First-principles data

MnScVZr (space group Pmmm) was studied in PBE (remark: not the ground state), where its mean atomic volume equals 18.0 Å³/atom.

Within LDA, CdMg2 (space group Cmcm) is found to have an average DOS within approximately ±0.2 eV of the Fermi level of 0.286 states/eV per atom.

Within PBEsol, AlGa2InO6 (space group P-3m1) (biaxially strained by +1% in the (0001) plane) is found to have an average electron effective mass of 0.24 m₀.

Within PBE+D3(BJ), MoS4Ta (space group Pm) (biaxially strained by -1.2% in the (001) plane) is found to have an average DOS within approximately ±0.2 eV of the Fermi level of 0.458 states/eV per atom, an E_strain of 4.664 meV/atom and a mean in-plane normal stress in the tension-positive convention of -3.295 GPa.